Task: estimate the r2SCAN+rVV10 result for Rb5LiO2Se (P4/mmm).
Answer: energy separation between the two highest valence bands 0.00 eV

Task: estimate the DFT-r2SCAN result for Dy3Au3Sb4 (I-43d).
Answer: energy separation between the two highest valence bands 0.00 eV

Task: estimate the r2SCAN+rVV10 result for C6H12N4O6 (P21/c).
Answer: energy separation between the two highest valence bands 0.00 eV

Q: What does DFT-r2SCAN give for Cs2NdNpO6 (Fm-3m)?
A: The energy separation between the two highest valence bands is 0.00 eV.

Task: estimate the r2SCAN+rVV10 result for CsMgSbCl6 (P312).
Answer: energy separation between the two highest valence bands 1.29 eV

Q: What does r2SCAN+rVV10 give for Fr2TlTaO4 (Imm2)?
A: The energy separation between the two highest valence bands is 0.49 eV.

Task: estimate the DFT-r2SCAN result for Zn5Al2S8 (I-4m2).
Answer: energy separation between the two highest valence bands 0.00 eV

Task: estimate the DFT-r2SCAN result for CaAg2TiF8 (P2/m).
Answer: energy separation between the two highest valence bands 0.07 eV

Task: estimate the DFT-r2SCAN result for Al2GeO4 (Ama2).
Answer: energy separation between the two highest valence bands 0.16 eV

Q: What does DFT-r2SCAN give for K3PO3S (P21/m)?
A: The energy separation between the two highest valence bands is 0.00 eV.

Q: What does r2SCAN+rVV10 give for C22H28Cl6O2Sn2 (P-1)?
A: The energy separation between the two highest valence bands is 0.62 eV.

Task: estimate the DFT-r2SCAN result for Ca6Ge2O (P21/c).
Answer: energy separation between the two highest valence bands 0.00 eV

Task: estimate the DFT-r2SCAN result for rhombohedral cesium lead fluoride.
Answer: energy separation between the two highest valence bands 2.36 eV

Task: estimate the r2SCAN+rVV10 result for Cs2NaSb (P63/mmc).
Answer: energy separation between the two highest valence bands 0.00 eV

Q: What does r2SCAN+rVV10 give for CsSmGeS4 (P212121)?
A: The energy separation between the two highest valence bands is 0.00 eV.

Q: What does DFT-r2SCAN give for MgGeWO6 (P-31c)?
A: The energy separation between the two highest valence bands is 0.00 eV.

Q: What does r2SCAN+rVV10 give for BaLaCuSe2S (Cmcm)?
A: The energy separation between the two highest valence bands is 0.00 eV.

Task: estimate the DFT-r2SCAN result for BaSr2Hf2O7 (I4/mmm).
Answer: energy separation between the two highest valence bands 0.00 eV

Task: estimate the r2SCAN+rVV10 result for C12H8Cl2N4Pd (P21/c).
Answer: energy separation between the two highest valence bands 0.00 eV

Q: What does DFT-r2SCAN give for calcium tetrafluoroborate (C2/c)?
A: The energy separation between the two highest valence bands is 0.00 eV.

Q: What does r2SCAN+rVV10 give for RbBaCl3 (R3c)?
A: The energy separation between the two highest valence bands is 0.00 eV.

Task: estimate the DFT-r2SCAN result for Rb2InRhO4 (P-3m1).
Answer: energy separation between the two highest valence bands 0.86 eV

Task: estimate the r2SCAN+rVV10 result for RbPH2Cl8 (P-1).
Answer: energy separation between the two highest valence bands 0.09 eV

Task: estimate the DFT-r2SCAN result for Li3VO4 (Pmn21).
Answer: energy separation between the two highest valence bands 0.00 eV

Q: What does DFT-r2SCAN give for Fr2DyAgF6 (Fm-3m)?
A: The energy separation between the two highest valence bands is 0.00 eV.

Task: estimate the DFT-r2SCAN result for SrBiNpO6 (P-31c).
Answer: energy separation between the two highest valence bands 0.00 eV

Task: estimate the r2SCAN+rVV10 result for Fr5ClF4 (C2/m).
Answer: energy separation between the two highest valence bands 0.00 eV

Q: What does r2SCAN+rVV10 give for C12H21ClN2O (P-1)?
A: The energy separation between the two highest valence bands is 0.00 eV.

Task: estimate the DFT-r2SCAN result for K2Li2ThO4 (C2/m).
Answer: energy separation between the two highest valence bands 0.07 eV

Q: What does DFT-r2SCAN give for CaCd3F8 (Pm-3m)?
A: The energy separation between the two highest valence bands is 0.00 eV.

Task: estimate the DFT-r2SCAN result for Ba5Er8Zn4O21 (I4/m).
Answer: energy separation between the two highest valence bands 0.02 eV

Task: estimate the r2SCAN+rVV10 result for C20H14N2 (P-1).
Answer: energy separation between the two highest valence bands 0.56 eV